Q: What does HSE06 give for CdAl4P4Te in R3m?
A: The calculated energy band gap is 0.87 eV.

Q: What does AM05 give for Zr3Pd5AuAl3 in Imm2?
A: The calculated energy band gap is 0.00 eV.

Task: estimate the HSE06 result for Zr2ZnAl3 in P6_3/mmc.
Answer: formation enthalpy -0.56 eV/atom

Task: estimate the PET-OMat-S (machine-learned potential) result for Ir2CuPt in Fm-3m.
Answer: mean atomic volume 14.4 Å3/atom